Calculated properties

Q: What does DFT-r2SCAN give for the (0001) Ga2BaO4 surface [P-31m]?
A: The E_vac − E_VBM is 4.8 eV.

Task: estimate the Boltzmann equation in PET-MAD, on a structure that the potential relaxed and DFT didn't result for ScKS2 [R-3m] (temperature: 300).
Answer: mean lattice thermal conductivity κ_L at 300 K (BTE, machine learning potential) 5.95 W m⁻¹ K⁻¹, largest principal value of the lattice thermal conductivity tensor at 300 K (machine learning interatomic potential, phonon BTE) 6.97 W m⁻¹ K⁻¹, lattice thermal conductivity along the least conductive direction at 300 K (BTE, machine-learned potential) 3.91 W m⁻¹ K⁻¹, ratio of largest to smallest principal lattice thermal conductivity at 300 K from the phonon Boltzmann equation with a machine-learnt potential 1.78, isotropic average of κ_l at 300 K in the absence of isotopic disorder (MLFF-based Boltzmann transport calculation) 6.01 W m⁻¹ K⁻¹ and mode-averaged relative phonon linewidth ⟨Γ/ω⟩ (MLFF + BTE, 300 K) 1.46 %